Relaxed structures from a DFT study of Cu on Si's site at the Frank partial of interstitial type in Si (Fd-3m)

They can include metastable forms and reference structures, such as a clean host or a free molecule. Learned potentials proposed many of the starting structures, and made any amorphous part.

The defect in the dipole's cell (CuSi623, charge -1), relaxed in r2SCAN:
624
Lattice="20.0514 -20.3168 -0.0005 20.2121 20.3168 -0.0013 0 0 15.3992" pbc="T T T"
Si 25.358 -12.39 0.02
Si 18.657 -9.755 0.023
Si 14.126 -9.157 0.01
Si 20.905 -9.005 0.039
Si 14.14 -6.767 0.046
Si 25.589 6.774 0.027
Si 18.801 9.027 0.032
Si 21.052 9.773 0.013
Si 14.335 12.405 0.013
Si 25.379 -10.045 0.053
Si 27.663 -9.511 0.092
Si 27.666 -7.124 0.102
Si 20.934 -6.653 0.073
Si 29.926 -6.529 0.107
Si 23.215 -5.963 0.087
Si 16.375 -5.893 0.067
Si 29.947 -4.119 0.135
Si 23.268 -3.586 0.118
Si 16.387 -3.514 0.115
Si 25.562 -2.879 0.136
Si 11.799 -2.811 0.121
Si 18.667 -2.735 0.12
Si 21.057 2.752 0.113
Si 27.978 2.831 0.091
Si 23.342 3.525 0.096
Si 16.458 3.606 0.131
Si 23.349 5.907 0.054
Si 16.501 5.983 0.092
Si 9.777 6.562 0.127
Si 18.781 6.674 0.07
Si 12.042 7.146 0.112
Si 12.04 9.53 0.092
Si 14.325 10.061 0.052
Si 25.626 -0.463 0.215
Si 18.722 -0.363 0.181
Si 21.001 0.379 0.172
Si 14.169 2.897 0.162
Si 9.755 4.164 0.175
Si 27.919 0.338 0.344
Si 14.173 0.475 0.275
Si 11.91 -0.293 0.428
Si 8.29 -1.337 1.479
Si 31.471 1.412 1.54
Si 6.002 -1.137 1.605
Si 33.769 -1.074 1.669
Si 5.931 1.125 1.662
Si 33.748 1.196 1.699
Si 3.818 1.954 1.748
Si 37.737 1.987 1.729
Si 22.064 18.355 1.735
Si 19.683 -19.139 1.756
Si 6.384 -4.77 1.843
Si 8.501 -3.634 1.843
Si 35.863 -1.929 1.758
Si 22.12 16.012 1.836
Si 19.914 19.166 1.752
Si 24.113 -16.064 1.877
Si 17.561 -15.99 1.861
Si 19.755 -15.204 1.871
Si 26.441 -13.252 1.943
Si 13.097 -13.194 1.883
Si 19.756 -12.872 1.907
Si 15.275 -12.221 1.901
Si 21.99 -12.144 1.924
Si 15.282 -9.866 1.933
Si 10.817 -9.573 1.898
Si 10.859 -7.194 1.893
Si 33.34 -4.727 1.902
Si 35.63 -4.228 1.876
Si 31.221 3.692 1.862
Si 6.358 4.738 1.901
Si 33.337 4.803 1.86
Si 28.879 7.183 1.865
Si 22.203 9.03 1.939
Si 28.906 9.571 1.882
Si 24.434 9.883 1.919
Si 17.698 12.175 1.906
Si 24.434 12.242 1.885
Si 19.936 12.891 1.894
Si 26.618 13.219 1.867
Si 13.256 13.264 1.94
Si 19.923 15.223 1.851
Si 28.743 -10.437 2.02
Si 22.016 -9.808 1.961
Si 24.29 -9.179 1.98
Si 17.509 -9.012 1.951
Si 31.003 -7.48 2.02
Si 24.316 -6.815 2.01
Si 17.527 -6.65 1.987
Si 26.596 -6.196 2.031
Si 12.98 -6.029 1.974
Si 19.791 -5.876 2.001
Si 12.968 -3.593 2.036
Si 19.827 -3.512 2.037
Si 22.119 -2.782 2.046
Si 15.23 -2.733 2.046
Si 24.509 2.75 2.023
Si 19.897 3.531 2.034
Si 26.776 3.606 2.003
Si 19.927 5.896 1.996
Si 26.748 6.04 1.958
Si 13.111 6.21 2.04
Si 22.194 6.667 1.975
Si 15.393 6.829 2.014
Si 8.694 7.499 2.036
Si 15.413 9.193 1.978
Si 17.685 9.834 1.95
Si 10.956 10.454 2.017
Si 26.639 -3.788 2.058
Si 28.915 -3.137 2.105
Si 22.171 -0.405 2.088
Si 17.576 0.424 2.112
Si 24.457 0.352 2.116
Si 17.606 2.801 2.057
Si 10.791 3.157 2.134
Si 13.072 3.802 2.078
Si 15.307 -0.338 2.171
Si 28.851 -0.698 2.378
Si 10.865 0.719 2.429
Si 8.808 -0.063 3.342
Si 30.877 0.082 3.328
Si 5.019 -1.928 3.55
Si 32.548 -1.581 3.564
Si 7.123 1.595 3.588
Si 20.715 -18.344 3.691
Si 2.862 -1.159 3.653
Si 36.849 -1.132 3.688
Si 2.807 1.156 3.671
Si 36.818 1.182 3.692
Si 34.672 1.95 3.665
Si 18.929 18.359 3.695
Si 20.827 -16.003 3.791
Si 23.044 -15.267 3.807
Si 16.473 -15.219 3.791
Si 23.077 -12.953 3.846
Si 16.436 -12.899 3.824
Si 18.648 -12.096 3.837
Si 11.962 -10.229 3.827
Si 9.711 -6.544 3.809
Si 5.177 -4.218 3.758
Si 9.725 -4.152 3.793
Si 32.252 -3.865 3.816
Si 7.439 3.878 3.824
Si 29.979 4.177 3.799
Si 34.519 4.243 3.785
Si 30 6.563 3.809
Si 32.135 7.725 3.81
Si 25.592 9.175 3.849
Si 27.757 10.234 3.811
Si 21.05 12.114 3.822
Si 27.791 12.603 3.795
Si 23.265 12.918 3.806
Si 16.616 12.965 3.839
Si 23.22 15.241 3.766
Si 16.642 15.278 3.801
Si 18.858 16.016 3.781
Si 25.357 -12.394 3.87
Si 25.375 -10.05 3.903
Si 18.654 -9.755 3.873
Si 27.659 -9.52 3.942
Si 14.122 -9.161 3.861
Si 20.902 -9.008 3.889
Si 14.138 -6.769 3.896
Si 20.928 -6.657 3.923
Si 23.207 -5.969 3.938
Si 16.373 -5.896 3.916
Si 23.34 3.528 3.944
Si 23.347 5.91 3.903
Si 16.502 5.982 3.941
Si 18.782 6.675 3.918
Si 25.585 6.782 3.88
Si 18.801 9.029 3.879
Si 12.039 9.527 3.939
Si 21.053 9.772 3.862
Si 14.324 10.057 3.902
Si 14.338 12.4 3.865
Si 27.657 -7.138 3.953
Si 29.92 -6.552 3.961
Si 29.94 -4.155 3.997
Si 23.253 -3.592 3.971
Si 16.388 -3.515 3.962
Si 25.539 -2.884 3.991
Si 11.798 -2.813 3.972
Si 18.668 -2.735 3.965
Si 18.727 -0.363 4.021
Si 21.01 0.38 4.008
Si 21.056 2.754 3.96
Si 27.913 2.829 3.957
Si 14.169 2.896 4.011
Si 16.459 3.606 3.98
Si 9.754 4.162 4.024
Si 9.776 6.56 3.976
Si 12.041 7.144 3.96
Si 25.538 -0.461 4.092
Si 14.172 0.474 4.123
Si 27.796 0.308 4.227
Si 11.909 -0.295 4.276
Si 8.283 -1.337 5.327
Si 31.381 1.352 5.319
Si 5.994 -1.137 5.455
Si 33.728 -1.114 5.507
Si 5.912 1.124 5.519
Si 33.661 1.148 5.538
Si 19.733 -19.144 5.636
Si 35.839 -1.94 5.604
Si 3.792 1.95 5.612
Si 37.803 1.986 5.632
Si 22.08 18.35 5.595
Si 19.935 19.161 5.619
Si 24.11 -16.069 5.729
Si 17.56 -15.99 5.712
Si 19.755 -15.204 5.722
Si 13.086 -13.206 5.736
Si 10.86 -7.2 5.746
Si 6.382 -4.774 5.694
Si 33.327 -4.73 5.746
Si 35.622 -4.24 5.722
Si 8.498 -3.633 5.693
Si 31.197 3.647 5.7
Si 33.312 4.786 5.715
Si 28.853 7.209 5.745
Si 28.895 9.587 5.746
Si 24.433 12.243 5.738
Si 19.941 12.885 5.747
Si 26.62 13.213 5.719
Si 19.934 15.216 5.709
Si 22.129 16.007 5.689
Si 26.438 -13.257 5.794
Si 19.755 -12.873 5.759
Si 15.268 -12.229 5.752
Si 21.988 -12.147 5.775
Si 15.276 -9.873 5.784
Si 22.011 -9.812 5.811
Si 10.819 -9.581 5.755
Si 24.286 -9.185 5.83
Si 17.504 -9.018 5.801
Si 17.521 -6.656 5.838
Si 12.98 -6.033 5.825
Si 6.355 4.734 5.752
Si 19.927 5.899 5.847
Si 26.733 6.043 5.816
Si 22.195 6.667 5.828
Si 22.203 9.031 5.791
Si 15.413 9.19 5.828
Si 17.689 9.822 5.806
Si 24.434 9.885 5.773
Si 17.706 12.157 5.767
Si 13.252 13.26 5.787
Si 28.74 -10.445 5.871
Si 31.001 -7.497 5.87
Si 24.308 -6.822 5.86
Si 26.587 -6.206 5.88
Si 19.783 -5.882 5.851
Si 26.623 -3.8 5.907
Si 12.969 -3.595 5.886
Si 19.816 -3.518 5.888
Si 22.102 -2.788 5.898
Si 15.231 -2.735 5.895
Si 22.127 -0.41 5.948
Si 24.481 2.748 5.883
Si 17.607 2.801 5.906
Si 19.898 3.533 5.885
Si 26.743 3.604 5.875
Si 13.072 3.801 5.927
Si 13.111 6.209 5.889
Si 15.393 6.827 5.864
Si 8.691 7.493 5.886
Si 10.955 10.441 5.867
Si 28.899 -3.156 5.952
Si 15.308 -0.338 6.017
Si 24.391 0.35 5.985
Si 17.578 0.423 5.956
Si 10.791 3.156 5.984
Si 28.811 -0.718 6.227
Si 10.869 0.718 6.277
Si 8.812 -0.065 7.187
Si 30.846 0.074 7.165
Si 5.023 -1.927 7.406
Si 32.519 -1.592 7.416
Si 7.131 1.595 7.43
Si 2.867 -1.158 7.514
Si 36.827 -1.139 7.534
Si 36.769 1.175 7.538
Si 34.61 1.929 7.506
Si 18.914 18.359 7.545
Si 20.693 -18.348 7.593
Si 20.821 -16.007 7.644
Si 16.462 -15.231 7.641
Si 5.177 -4.218 7.61
Si 9.725 -4.149 7.64
Si 2.791 1.155 7.551
Si 34.507 4.226 7.635
Si 23.219 15.242 7.624
Si 16.641 15.277 7.648
Si 18.855 16.016 7.628
Si 23.04 -15.271 7.657
Si 23.072 -12.957 7.697
Si 16.429 -12.91 7.674
Si 25.352 -12.399 7.72
Si 18.641 -12.103 7.687
Si 11.965 -10.245 7.684
Si 18.648 -9.762 7.723
Si 14.121 -9.168 7.714
Si 20.896 -9.015 7.739
Si 14.137 -6.774 7.747
Si 9.709 -6.54 7.658
Si 32.239 -3.876 7.665
Si 7.44 3.878 7.673
Si 29.976 4.154 7.65
Si 30.003 6.545 7.66
Si 25.584 6.78 7.745
Si 32.139 7.702 7.674
Si 18.801 9.029 7.738
Si 25.591 9.173 7.704
Si 21.053 9.771 7.715
Si 27.756 10.235 7.68
Si 21.051 12.113 7.678
Si 14.336 12.4 7.712
Si 27.79 12.604 7.653
Si 23.264 12.919 7.661
Si 16.614 12.964 7.689
Si 25.369 -10.057 7.753
Si 27.654 -9.529 7.792
Si 27.65 -7.149 7.801
Si 20.92 -6.664 7.773
Si 29.914 -6.569 7.807
Si 23.198 -5.978 7.788
Si 16.371 -5.899 7.768
Si 29.926 -4.178 7.839
Si 23.238 -3.601 7.82
Si 16.385 -3.518 7.814
Si 25.521 -2.899 7.839
Si 11.799 -2.812 7.82
Si 18.663 -2.738 7.818
Si 21.049 2.753 7.816
Si 27.9 2.818 7.814
Si 23.333 3.529 7.808
Si 16.46 3.605 7.83
Si 23.345 5.911 7.761
Si 16.502 5.981 7.792
Si 9.776 6.559 7.827
Si 18.782 6.675 7.772
Si 12.042 7.142 7.811
Si 12.039 9.524 7.791
Si 14.324 10.056 7.75
Si 25.5 -0.475 7.935
Si 18.71 -0.364 7.876
Si 20.983 0.379 7.866
Si 14.17 2.897 7.861
Si 9.754 4.162 7.875
Si 14.177 0.475 7.972
Si 11.913 -0.294 8.125
Si 27.748 0.289 8.063
Si 8.292 -1.337 9.177
Si 31.349 1.327 9.159
Si 6.005 -1.137 9.306
Si 33.709 -1.11 9.346
Si 5.936 1.124 9.366
Si 33.631 1.152 9.429
Si 22.064 18.356 9.446
Si 19.63 -19.141 9.515
Si 6.383 -4.769 9.544
Si 8.501 -3.633 9.543
Si 35.823 -1.932 9.458
Si 3.824 1.953 9.458
Si 37.661 1.971 9.534
Si 22.118 16.013 9.542
Si 19.913 19.165 9.471
Si 24.112 -16.064 9.58
Si 17.543 -16.004 9.563
Si 19.741 -15.215 9.571
Si 26.44 -13.254 9.644
Si 13.096 -13.242 9.601
Si 19.744 -12.884 9.609
Si 15.265 -12.242 9.605
Si 21.979 -12.156 9.625
Si 15.276 -9.881 9.636
Si 10.816 -9.575 9.601
Si 10.858 -7.196 9.591
Si 33.331 -4.732 9.59
Si 35.621 -4.235 9.566
Si 31.194 3.625 9.554
Si 6.357 4.737 9.602
Si 33.325 4.736 9.589
Si 28.879 7.175 9.617
Si 22.202 9.03 9.644
Si 28.906 9.564 9.605
Si 24.432 9.884 9.625
Si 17.698 12.175 9.628
Si 24.434 12.243 9.589
Si 19.936 12.89 9.599
Si 26.617 13.22 9.57
Si 13.252 13.26 9.634
Si 19.923 15.221 9.563
Si 28.741 -10.442 9.722
Si 22.003 -9.821 9.661
Si 24.277 -9.197 9.68
Si 17.502 -9.023 9.652
Si 31.001 -7.495 9.72
Si 24.295 -6.837 9.71
Si 17.52 -6.659 9.689
Si 26.572 -6.228 9.728
Si 12.98 -6.03 9.674
Si 19.782 -5.885 9.703
Si 12.968 -3.593 9.735
Si 19.815 -3.52 9.74
Si 15.23 -2.734 9.746
Si 24.495 2.744 9.738
Si 19.895 3.531 9.739
Si 19.926 5.896 9.7
Si 26.748 6.032 9.672
Si 13.111 6.209 9.74
Si 22.191 6.667 9.682
Si 15.393 6.829 9.714
Si 8.693 7.495 9.736
Si 15.413 9.193 9.679
Si 17.685 9.834 9.661
Si 10.956 10.443 9.718
Si 26.596 -3.831 9.753
Si 28.864 -3.2 9.784
Si 22.102 -2.79 9.752
Si 22.115 -0.411 9.797
Si 24.372 0.348 9.829
Si 17.576 0.424 9.814
Si 17.604 2.8 9.759
Si 10.793 3.156 9.834
Si 26.77 3.594 9.754
Si 13.073 3.801 9.777
Si 15.307 -0.338 9.871
Si 28.735 -0.786 10.022
Si 10.873 0.719 10.127
Si 30.771 -0.073 10.915
Si 8.819 -0.066 11.039
Si 5.024 -1.927 11.252
Si 32.522 -1.599 11.266
Si 7.141 1.596 11.283
Si 20.717 -18.345 11.406
Si 2.869 -1.158 11.357
Si 36.817 -1.118 11.383
Si 2.81 1.155 11.377
Si 36.557 1.182 11.45
Si 18.9 18.367 11.399
Si 20.822 -16.004 11.491
Si 16.435 -15.275 11.492
Si 23.04 -15.266 11.507
Si 23.075 -12.952 11.546
Si 16.415 -12.94 11.527
Si 18.628 -12.119 11.537
Si 11.972 -10.222 11.524
Si 9.711 -6.541 11.507
Si 5.177 -4.217 11.459
Si 9.727 -4.15 11.491
Si 32.255 -3.879 11.512
Si 7.442 3.88 11.523
Si 34.494 4.112 11.52
Si 30.06 6.518 11.53
Si 32.148 7.738 11.514
Si 27.754 10.239 11.521
Si 21.049 12.115 11.527
Si 27.791 12.606 11.498
Si 23.263 12.921 11.509
Si 23.219 15.243 11.469
Si 16.614 15.32 11.521
Si 18.841 16.025 11.483
Si 25.355 -12.395 11.57
Si 25.374 -10.051 11.603
Si 18.644 -9.773 11.573
Si 27.659 -9.52 11.643
Si 14.127 -9.154 11.562
Si 20.892 -9.021 11.589
Si 14.141 -6.765 11.596
Si 20.919 -6.669 11.624
Si 23.196 -5.982 11.639
Si 16.375 -5.893 11.617
Si 34.282 1.768 11.593
Si 30.075 4.11 11.569
Si 23.348 5.907 11.609
Si 16.501 5.982 11.642
Si 18.781 6.674 11.621
Si 25.586 6.777 11.589
Si 18.801 9.027 11.585
Si 25.593 9.171 11.552
Si 12.04 9.528 11.642
Si 21.051 9.773 11.565
Si 14.324 10.06 11.601
Si 14.334 12.403 11.563
Si 16.604 12.995 11.551
Si 27.658 -7.137 11.652
Si 29.921 -6.554 11.656
Si 29.942 -4.157 11.681
Si 23.24 -3.609 11.674
Si 16.387 -3.514 11.664
Si 25.522 -2.907 11.689
Si 11.799 -2.811 11.671
Si 18.666 -2.735 11.67
Si 18.719 -0.363 11.732
Si 20.997 0.379 11.727
Si 21.053 2.752 11.667
Si 27.979 2.78 11.679
Si 14.169 2.897 11.712
Si 23.337 3.525 11.655
Si 16.458 3.606 11.682
Si 9.756 4.164 11.724
Si 9.778 6.561 11.677
Si 12.043 7.145 11.662
Si 25.479 -0.496 11.765
Si 14.176 0.475 11.825
Si 27.713 0.294 11.868
Si 11.913 -0.294 11.976
Si 30.516 1.265 12.838
Si 8.291 -1.338 13.027
Si 33.63 -0.805 13.144
Si 6.003 -1.136 13.154
Si 5.934 1.125 13.212
Si 19.684 -19.142 13.318
Si 35.717 -1.796 13.289
Si 3.82 1.954 13.3
Si 37.734 1.965 13.308
Si 22.073 18.352 13.291
Si 19.928 19.166 13.31
Si 24.112 -16.064 13.427
Si 17.552 -16.007 13.41
Si 19.745 -15.208 13.419
Si 13.12 -13.151 13.432
Si 10.818 -9.574 13.447
Si 10.861 -7.195 13.442
Si 6.383 -4.77 13.392
Si 33.315 -4.734 13.444
Si 35.57 -4.132 13.419
Si 8.501 -3.634 13.392
Cu 32.834 1.39 13.43
Si 31.429 3.489 13.414
Si 33.382 4.862 13.422
Si 28.875 7.196 13.434
Si 28.905 9.576 13.442
Si 24.434 12.244 13.436
Si 19.936 12.892 13.447
Si 26.618 13.219 13.417
Si 19.924 15.225 13.408
Si 22.121 16.01 13.389
Si 26.441 -13.253 13.494
Si 19.752 -12.875 13.457
Si 15.289 -12.2 13.452
Si 21.988 -12.143 13.474
Si 15.294 -9.852 13.483
Si 22.017 -9.805 13.51
Si 24.295 -9.172 13.53
Si 17.515 -9.004 13.501
Si 17.529 -6.646 13.538
Si 12.981 -6.029 13.524
Si 6.358 4.738 13.451
Si 19.926 5.896 13.548
Si 26.756 6.025 13.507
Si 22.192 6.667 13.528
Si 22.202 9.03 13.491
Si 15.412 9.194 13.528
Si 17.685 9.829 13.506
Si 24.432 9.885 13.471
Si 17.699 12.168 13.467
Si 13.252 13.259 13.486
Si 28.742 -10.439 13.572
Si 31 -7.485 13.572
Si 24.327 -6.804 13.559
Si 26.613 -6.173 13.578
Si 19.789 -5.876 13.553
Si 26.673 -3.753 13.601
Si 12.969 -3.592 13.586
Si 19.822 -3.513 13.59
Si 28.968 -3.074 13.621
Si 22.11 -2.786 13.602
Si 15.231 -2.733 13.597
Si 24.507 2.739 13.579
Si 17.605 2.801 13.609
Si 19.896 3.531 13.587
Si 26.778 3.582 13.567
Si 13.072 3.802 13.627
Si 13.111 6.21 13.59
Si 15.392 6.83 13.564
Si 8.694 7.497 13.586
Si 10.955 10.45 13.57
Si 22.147 -0.41 13.658
Si 15.307 -0.338 13.722
Si 24.42 0.341 13.694
Si 17.577 0.424 13.665
Si 10.792 3.157 13.684
Si 28.986 -0.557 13.813
Si 10.871 0.719 13.977
Si 8.816 -0.066 14.889
Si 31.24 0.231 14.863
Si 34.443 1.909 15.047
Si 5.024 -1.927 15.101
Si 32.66 -1.614 15.099
Si 7.137 1.596 15.132
Si 20.719 -18.344 15.242
Si 2.869 -1.157 15.205
Si 36.808 -1.098 15.213
Si 2.811 1.156 15.222
Si 36.649 1.213 15.202
Si 18.891 18.375 15.227
Si 20.825 -16.002 15.338
Si 16.467 -15.232 15.342
Si 5.177 -4.217 15.308
Si 9.726 -4.149 15.34
Si 30.077 4.116 15.284
Si 34.526 4.205 15.333
Si 30.044 6.516 15.327
Si 27.791 12.607 15.346
Si 23.22 15.243 15.318
Si 16.615 15.321 15.325
Si 18.841 16.031 15.323
Si 23.043 -15.264 15.355
Si 16.435 -12.907 15.372
Si 23.078 -12.949 15.395
Si 18.645 -12.097 15.386
Si 11.967 -10.225 15.375
Si 9.711 -6.54 15.356
Si 32.264 -3.873 15.372
Si 7.442 3.88 15.372
Si 32.144 7.732 15.355
Si 25.594 9.17 15.396
Si 27.755 10.24 15.364
Si 21.05 12.115 15.373
Si 23.264 12.92 15.357
Si 16.604 12.996 15.376
